Computed values

- Co₇Ti (Fm3̄m): PBEsol bulk modulus 219 GPa
- NNbO₂Pb (P4/mmm): MACE-MPA-0 (machine-learned potential) ΔE_f -1.47 eV/atom
- N₂Sc₃Sn₂Ti (P3m1): HSE06 calculated energy gap 0.00 eV
- C₁₆H₁₄IN₃Te₂ (P1): r2SCAN+rVV10 (remark: doubtful: the cell isn't fully relaxed) volume per atom 12.3 Å^3/atom